| Crystal | Symmetry | System | Method | Remark | Result |
|---|---|---|---|---|---|
| Ru vacancy in a stack of amorphous Al2O3 between Ru(0001) electrodes | - | depth in electrode 4.2 Å (from interface 1), coordination 12 Ru, sheet density 10.5×10¹³ cm⁻² | DFT-HSE06 | one site in one model; run without spin; only its sign was checked against measurements | ΔΦ<sub>B</sub>,n (> 0 when the effective work function increases) 0.00 eV |
| the reaction SiHF3* → SiHF2* + F* on Pt(111) | - | - | optB88-vdW//rev-vdW-DF2 | the same calculation in rev-vdW-DF2 missed its lab check; it probably has a faster way to split; DFT didn't follow the whole path; the top lies below the separated reactants or products | activation energy from the adsorbed reactant 1.12 eV; TS energy vs. gas-phase reactant 0.82 eV |
| bixbyite scandium(III) oxide | - | (Mg<sub>Sc</sub>–H<sub>i</sub>) defect complex, charge 0, on the Sc site with 6 O at 2.08 to 2.16 Å, atom: O with 1 H at 1.02 Å, 1 Mg at 2.19 Å, 3 Sc at 2.21 to 2.36 Å and 1 O at 2.55 Å, 1.0 Å from the defect | HSE06 ΔSCF on r2SCAN geometries | such values missed their lab check | E<sub>B</sub>(O 1s) − E<sub>B</sub>(O 1s, perfect crystal) 1.76 eV |
| Ga-Zn-O in the amorphous phase (Ga:Zn at. ratio 1:2) | - | O atom (bonded to 1 Ga and 2 Zn; 3.75 Å from the defect) at an O vacancy (charge +2; the missing O was bonded to 3 Zn; nearest metals Zn at 2.1 Å, Zn at 2.7 Å, Zn at 2.7 Å, Ga at 3.2 Å and Zn at 3.3 Å) | DFT-r2SCAN | such values missed their lab check; a learned potential made the glass; includes a lasting rearrangement of the glass | ¹⁷O quadrupolar coupling constant C_Q 4.83 MHz; quadrupole asymmetry parameter η 0.81 |
| Si0.5Ge0.5(100), with OH on each dimer's Si and H on its Ge, on alternate sides of the row | - | band of the O-H stretch of OH bonded to Si (3 modes per cell) at the reacting site before the step O-H* + MoO2Cl2 → O-MoO2Cl* + HCl, 1.2 nm² cell | DFT-PBEsol | one random arrangement of the alloy | intensity-weighted mean harmonic frequency 3692 cm⁻¹ |
| acid hydrolysis of the Si–N bond in the silicon nitride cluster model Si(NH<sub>2</sub>)<sub>2</sub>(OH)-NHSiH<sub>3</sub> by H<sub>3</sub>O⁺ in aqueous solution | - | 1 extra explicit H2O, 1 M etchant, associative mechanism | ωB97M-V/SMD//B3LYP-D4 | this method missed its lab check; the change with temperature is unreliable; probably overstates the barrier, as another protonated group would leave first; with so few waters the barrier may be far off; ωB97M-V's Si-N barriers are far below those from measured etch rates | overall free-energy barrier ΔG‡ (80 °C, largest climb from the reactants or any earlier minimum) 102.2 kJ/mol; log10 of the pseudo-first-order Eyring rate constant per bond in s⁻¹ at 80 °C and 1 mol/L etchant -2.3; overall free-energy barrier ΔG‡ (160 °C, largest climb from the reactants or any earlier minimum) 106.0 kJ/mol; log10 of the pseudo-first-order Eyring rate constant per bond in s⁻¹ at 160 °C and 1 mol/L etchant 0.2 |
| the reaction Si3H8* → SiH3SiHSiH3* + H* on Ni/Si-terminated NiSi(111) precovered with 6.9 Cl per nm² | - | 1.16 nm² cell | r2SCAN+rVV10//rev-vdW-DF2 | the same calculation in rev-vdW-DF2 missed its lab check on clean surfaces' barriers; no saddle was found on the path | barrier along the proposed path, relative to the gas-phase reactant 0.30 eV |
| GeO<sub>2</sub>/Ge(001) | - | Ge atom (bonded to 1 O at 1.76 Å and 3 Ge at 2.52 to 2.67 Å; 1.4 Å from the defect's centre; 1.4 Å into the Ge from the interface) at an O vacancy (charge 0; 0.9 Å into the Ge from the interface) in a stack | PBEsol ΔSCF on HSE06 geometries | atoms' shifts narrowly missed their lab check; one small model of the interface | Ge 2p CLS vs. the average BE inside defect-free Ge 0.41 eV; initial-state contribution to the Ge 2p core-level shift relative to the mean line position inside the defect-free Ge 0.19 eV; final-state relaxation part of the Ge 2p chemical shift vs. the average line inside defect-free germanium 0.22 eV |
| a-InGaZnO (In:Ga:Zn = 2:3:1) | - | Ga atom (bonded to 5 O at 1.84 to 2.27 Å), undefected host, quenched structure no. 8 | r2SCAN with semicore states | such values missed their lab check; a learned potential made the glass | nuclear quadrupole coupling constant C_Q of ⁷¹Ga 18.7 MHz |
| ordered Hf<sub>0.5</sub>Zr<sub>0.5</sub>O<sub>2</sub> | Pc | Y<sub>Hf</sub>, polar orthorhombic phase, Hf and Zr in alternate (001) planes, charge 0, spin 1/2, about C1 symmetry, nucleus: Zr with 7 O at 2.03 to 2.29 Å, 2.29 Å from the atom with the most spin | r2SCAN on HSE06 geometries | a lower, rearranged state exists; the defect's images may have set the spin's place | e²qQ/h (⁹¹Zr) -34.9 MHz; site spin magnetisation (Voronoi-cell integration) -0.006 electrons |
| amorphous InGaZnO4 (cooled at 3 K/ps) | - | In atom (with a share of the trapped electrons; neighbours O at 2.12, 2.22, 2.27 and 2.33 Å; nearest metal In at 2.86 Å; 1.78 Å from the defect) at an O vacancy holding one H (charge -1; as H on metal; the missing O was bonded to 2 In and 1 Zn; nearest metals In at 1.8 Å, In at 1.9 Å, Zn at 2.2 Å, Ga at 3.3 Å and Zn at 3.5 Å) | HSE06 on r2SCAN geometries | such values missed their lab check, which had only other elements; a learned potential made the glass; it may ionize in a larger cell; metals trap two of the electrons, and in HSE06 such forms are almost never as stable as charge +1 | ¹¹⁵In C_Q -215 MHz; quadrupole asymmetry parameter η 0.61 |
| gaseous AlH2(SMe) | - | name: dihydrido(methanethiolato)aluminium | binary-encounter-Bethe (BEB) theory on G0W0 levels//ωB97X-D3(BJ) | not checked against measurements | E(σ<sub>max</sub>) for electron-impact ionization 60 eV |